Computed values

Ba3Rh2BiO9 [P-3m1], point defect Bi_i^0, 30-atom cell by r²SCAN => largest atomic shift in the host crystal 2.767 angstrom
ordered CdS0.5Se0.5 [R3m], point defect O_i^0, 48-atom cell by HSE => largest atomic shift in the host crystal 0.614 angstrom
SiTe2 [C2/c], neutral Si interstitial, 36-atom cell by rVV10 => largest atomic shift in the host crystal 0.441 angstrom
Sr5Pd2Sn [Fmmm], point defect Sn_Pd^0, 32-atom cell by r²SCAN => largest atomic shift in the host crystal 0.091 angstrom
AgHS [C2/m], point defect O_i^0, 24-atom cell by r²SCAN => largest atomic shift in the host crystal 0.703 angstrom
ZrRh5P [P4/mmm], point defect H_i^0, 28-atom cell by r²SCAN => largest atomic shift in the host crystal 0.075 angstrom
ordered Hf0.75Ti0.25Se2 [R-3m], point defect Se_i^0, 24-atom cell by r2SCAN+D3(BJ) (remark: doubtful: the cell, or its vacuum, may be too small for this result) => largest atomic shift in the host crystal 0.877 angstrom
Co3AuSb12 [R-3], point defect Co_Sb^0 (next to 2 Co), 32-atom cell by r²SCAN => largest atomic shift in the host crystal 0.358 angstrom
K2TlSbCl6 [R3], point defect Cl_i^0, 30-atom cell by r²SCAN => largest atomic shift in the host crystal 1.967 angstrom
Ga5Al3P5As3 [P1], point defect F_i^0, 32-atom cell by r²SCAN => largest atomic shift in the host crystal 0.305 angstrom
NbCuSe2 [P63mc], point defect Cu_i^0, 32-atom cell by r²SCAN => largest atomic shift in the host crystal 0.166 angstrom
ordered Ge3.5Si3.5C [Cm], point defect V_Ge^0 (site 3 of 7), 32-atom cell by r²SCAN => largest atomic shift in the host crystal 1.996 angstrom
Y9Al3N2 [P-3m1], point defect V_Y^0 (13-fold site), 28-atom cell by r²SCAN => largest atomic shift in the host crystal 0.345 angstrom
Ca2Ag [I4/mcm], neutral O interstitial, 24-atom cell by r²SCAN => largest atomic shift in the host crystal 0.245 angstrom
CaLaPd5As2 [P4/mmm], neutral Pd interstitial, 36-atom cell by r²SCAN => largest atomic shift in the host crystal 0.783 angstrom
Hf2Pt2InSb [Fdd2], point defect Li_i^0, 24-atom cell by r²SCAN => largest atomic shift in the host crystal 0.088 angstrom
Ge5Si2C [Pm], point defect F_i^0, 32-atom cell by r²SCAN => largest atomic shift in the host crystal 0.068 angstrom
BaSr2Ca4 [P3m1], point defect Sr_Ba^0, 28-atom cell by r²SCAN => largest atomic shift in the host crystal 0.036 angstrom
K2Sc2Bi2Se [I4/mmm], point defect V_Sc^0, 35-atom cell by r²SCAN (remark: doubtful: the cell, or its vacuum, may be too small for this result) => largest atomic shift in the host crystal 0.509 angstrom
MgSe2 [Pnnm], point defect Mg_i^0, 24-atom cell by r²SCAN => largest atomic shift in the host crystal 0.478 angstrom
TiW2MoAl12 [Pmm2], point defect O_i^0, 32-atom cell by r²SCAN => largest atomic shift in the host crystal 0.407 angstrom
LiBa5Nb4O15 [R-3m], point defect Nb_i^0, 25-atom cell by r²SCAN => largest atomic shift in the host crystal 1.962 angstrom
Cu5Si2S7 [C2], point defect N_i^0, 28-atom cell by r²SCAN => largest atomic shift in the host crystal 0.718 angstrom
YRuSi [P4/nmm], point defect Ru_i^0, 24-atom cell by r²SCAN => largest atomic shift in the host crystal 0.212 angstrom
Cs2InCrBr6 [Fm-3m], point defect O_i^0, 30-atom cell by HSE (remark: not the ground state) => largest atomic shift in the host crystal 1.642 angstrom
Ca3Pd2Au [Cmmm], point defect C_i^0, 24-atom cell by r²SCAN => largest atomic shift in the host crystal 0.203 angstrom
Y5Ni2Te [Fmmm], point defect O_i^0, 32-atom cell by r²SCAN => largest atomic shift in the host crystal 0.216 angstrom
LaAg6Al6 [C2/m], point defect La_i^0, 26-atom cell by r²SCAN => largest atomic shift in the host crystal 1.006 angstrom
Mo2VReTe8 [Imm2], point defect Mo_i^0, 24-atom cell by r2SCAN+rVV10 (remark: doubtful) => largest atomic shift in the host crystal 0.508 angstrom
MnSe2O5 [C2/c], neutral Se interstitial, 32-atom cell by HSE => largest atomic shift in the host crystal 0.810 angstrom
Ac2MnO2Se2 [P-1], point defect O_i^0, 28-atom cell by HSE => largest atomic shift in the host crystal 0.381 angstrom
ordered Sn0.2Si0.8 [Cm], point defect Si_i^0, 30-atom cell by r²SCAN => largest atomic shift in the host crystal 2.356 angstrom